Computed values

CsNO26SbTaW6 (P1, No. 1) (element: O) was studied in r2SCAN, initial state alone, where its average O 1s binding energy in the initial-state approximation equals 527.15 eV and its maximum O 1s BE difference between sites (initial-state estimate) equals 7.15 eV.
HgO3Ta (P41212, No. 92) (element: O) was studied in r2SCAN, initial state alone, where its average O 1s binding energy in the initial-state approximation equals 526.75 eV and its maximum O 1s BE difference between sites (initial-state estimate) equals 0.28 eV.